Simulation summary

With DFT-r2SCAN, we obtain for ZrTa5C5 [C2/m] a crystal density of 13.03 g/cm³, an E_hull (compound itself excluded from the hull) of 41 meV atom⁻¹, a cohesive energy of 8.34 eV atom⁻¹ and a DOS at EF of 0.29 per eV per atom.
When Ag2SiO3 (orthorhombic, P212121) is measured, the density is 6070 kg/m³. Calculations on Ag2SiO3 [Cmc2_1] with DFT-r2SCAN yield a crystal density of 6.01 g/cm³, an E_hull (compound itself excluded from the hull) of 43 meV atom⁻¹ and a cohesive energy of 4.70 eV atom⁻¹.
Calculations on CsAlS2 [C2/c] with DFT-r2SCAN yield a crystal density of 3.28 g/cm³, an E_hull (compound itself excluded from the hull) of 15 meV atom⁻¹ and a cohesive energy of 4.09 eV atom⁻¹.
With DFT-r2SCAN, we obtain for Mg3ZnO4 [Pm-3m] a crystal density of 4.46 g/cm³, an E_hull (compound itself excluded from the hull) of 22 meV atom⁻¹ and a cohesive energy of 4.86 eV atom⁻¹.
In experiments on MnO2 (P42/mnm), the density is 5.06 g/cm³ (pyrolusite, single crystal). Calculations on beta-MnO2 with r2SCAN+U yield a crystal density of 5.21 g/cm³ and an E_hull (compound itself excluded from the hull) of -71 meV atom⁻¹.
With r2SCAN+rVV10, we obtain for Ga3N2O2F11 [C2/m] a crystal density of 3.52 g/cm³, an E_hull (compound itself excluded from the hull) of 8 meV atom⁻¹ and a cohesive energy of 4.02 eV atom⁻¹.
Measurements on TaBO4 (behierite, I41/amd) find a density of 7.86 g/cm³. Calculations on TaBO4 [I4_1/a] with DFT-r2SCAN yield a crystal density of 8.71 g/cm³ and a cohesive energy of 6.97 eV atom⁻¹.
When Cu2O (Pn-3m) is measured, the density is 6.04 g/cm³ (cubic) and the cohesive energy is 3.77 eV per atom (heats of formation). With DFT-r2SCAN, we obtain for cuprite Cu2O a crystal density of 6.21 g/cm³, an E_hull (compound itself excluded from the hull) of 27 meV atom⁻¹ and a cohesive energy of 4.03 eV atom⁻¹.
Calculations on LiAl3Sb2Te2 [P-4m2] with r2SCAN+rVV10 yield a crystal density of 4.15 g/cm³, an E_hull (compound itself excluded from the hull) of 13 meV atom⁻¹ and a cohesive energy of 3.45 eV atom⁻¹.
With DFT-r2SCAN, we obtain for Cu3Zn2S5 [R3m] a crystal density of 4.41 g/cm³, an E_hull (compound itself excluded from the hull) of 31 meV atom⁻¹, a cohesive energy of 3.48 eV atom⁻¹ and a DOS at EF of 0.53 per eV per atom.
With r2SCAN+rVV10, we obtain for LiMg4Cu4Ge4 [P-42m] a crystal density of 5.28 g/cm³, an E_hull (compound itself excluded from the hull) of 70 meV atom⁻¹, a cohesive energy of 3.37 eV atom⁻¹ and a DOS at EF of 0.25 per eV per atom.
Measurements on TiGe2 (TiSi2 type, Fddd) find a density of 6.69 g/cm³ (X-ray). Calculations on TiGe2 [P6222] with DFT-r2SCAN yield a crystal density of 6.77 g/cm³, an E_hull (compound itself excluded from the hull) of 62 meV atom⁻¹, a cohesive energy of 4.53 eV atom⁻¹ and a DOS at EF of 0.42 per eV per atom.